* LaYLu2O6 [Pm], +2% uniaxial deformation along [100]: revTPSS hole mass (harmonic mean over directions) 0.967 m_e, energy relative to the unstrained cell -2.953 meV/atom, uniaxial stress, positive in tension 2.558 GPa
* LuScTa2O8 [Cm], -2% uniaxial deformation along [100]: PW91 hole mass (harmonic mean over directions) 7.646 m_e, energy relative to the unstrained cell 3.284 meV/atom, uniaxial stress, positive in tension -3.512 GPa
* GeSi4C5 [I-4m2], -1.2% uniaxial strain along [110]: GFN1-xTB (tight binding) (remark: doubtful) hole mass (harmonic mean over directions) 0.698 m_e
* MgInAlO4 [R3m], +1% uniaxial deformation along [1-100]: DFT-PBE (remark: doubtful) hole mass (harmonic mean over directions) 2.680 m_e
* Sr3ZrTi2O9 [P4/mmm], +2% (110) biaxial strain: DFT-PBEsol (remark: doubtful) hole mass (harmonic mean over directions) 1.694 m_e
* AlNbO4 [P-4m2], on the lattice of ScNbO4: DFT-PBEsol (remark: doubtful) hole mass (harmonic mean over directions) 0.980 m_e
* Sr2PbTi3O9 [P4/mmm], at 8 GPa: TPSS (remark: doubtful) hole mass (harmonic mean over directions) 1.363 m_e
* Si2COS [Cc], -1.6% uniaxial deformation along [010]: WC hole mass (harmonic mean over directions) 1.173 m_e
* Mg2ZrSnO6 [Fm-3m]: mBJ (remark: doubtful) hole mass (harmonic mean over directions) 1.691 m_e
* MgCdS2 [R-3m]: PBE+D4 (remark: doubtful) hole mass (harmonic mean over directions) 0.735 m_e
* Cs2SnBr3I3 [Fmm2], +1.5% shear strain between [001] and [010]: MS2 (remark: doubtful) hole mass (harmonic mean over directions) 0.741 m_e
* In3GaS6 [R3]: DFT-PBE (remark: doubtful: the gap is so narrow that the bands may be inverted) hole mass (harmonic mean over directions) 0.693 m_e
* ZrTi3O8 [Cm], -3% (100) biaxial strain: revPBE (remark: doubtful) hole mass (harmonic mean over directions) 3.930 m_e
* In6Se5S, isolated sheet, uniaxial strain of -2% parallel to the shortest primitive vector: r2SCAN+D3(BJ) (remark: doubtful) hole mass (harmonic mean over directions) 3.164 m_e
* Ag5PS4Cl2 [Amm2], +0.8% (010) biaxial strain: DFT-PBE hole mass (harmonic mean over directions) 1.416 m_e, energy relative to the unstrained cell 0.389 meV/atom, mean in-plane stress, positive in tension 0.419 GPa
* β-quartz GeO2 [P6222]: DFT-PBEsol (remark: doubtful) hole mass (harmonic mean over directions) 3.478 m_e
* Zn2SnGeN4 [Pc], -1% biaxial strain in the (010) plane: PBE+D3 hole mass (harmonic mean over directions) 0.323 m_e
* HfSnO4 [Pmma]: r2SCAN+D3(BJ)-ATM hole mass (harmonic mean over directions) 4.014 m_e
* Cs2LiInCl6 [P4/mmm]: DFT-PBEsol hole mass (harmonic mean over directions) 1.732 m_e
* Ba2ZrSnO6 [Fm-3m], on the lattice of Ba2TiSnO6: DFT-PBEsol (remark: doubtful) hole mass (harmonic mean over directions) 1.127 m_e
* ZrO2 [P21/c], on the lattice of TiO2: SCAN (remark: doubtful) hole mass (harmonic mean over directions) 1.130 m_e
* HfSn2S3Se3 [Cm]: DFT (LDA) (remark: doubtful: the gap is so narrow that the bands may be inverted) hole mass (harmonic mean over directions) 0.466 m_e
* K2Sn2AsSb [P3m1], +2% uniaxial deformation along [1-100]: DFT (LDA) (remark: doubtful: the gap is so narrow that the bands may be inverted) hole mass (harmonic mean over directions) 0.298 m_e
* cubic Ca3PCl3: DFT (LDA) hole mass (harmonic mean over directions) 0.419 m_e
* WMoTe4 [P-6m2]: DFT-r2SCAN (remark: doubtful) hole mass (harmonic mean over directions) 0.540 m_e
* Mn2P2S3Se3 [R3]: DFT-PBE (remark: doubtful) hole mass (harmonic mean over directions) 0.972 m_e
* Na2Bi2S3Te [Cm]: GLLB-SC hole mass (harmonic mean over directions) 0.798 m_e
* BaSrZr2O6 [Amm2], +1.2% uniaxial strain along [001]: DFT-PBEsol (remark: doubtful) hole mass (harmonic mean over directions) 1.367 m_e
* CoSbS [P213], -0.8% biaxial strain in the (001) plane: DFT-PBEsol (remark: doubtful) hole mass (harmonic mean over directions) 0.467 m_e
* β-SiC, -1.5% (111) biaxial strain: PBE+D3 hole mass (harmonic mean over directions) 0.509 m_e, energy relative to the unstrained cell 9.702 meV/atom, mean in-plane stress, positive in tension -9.369 GPa [measured: unstrained SiC (3C, F-43m): hole mass = 0.45 m_e]
* YTlTe2 [I4/mcm]: DFT-PBEsol (remark: doubtful) hole mass (harmonic mean over directions) 0.256 m_e
* AlSc4InN6 [C2/m]: DFT-PBEsol hole mass (harmonic mean over directions) 0.491 m_e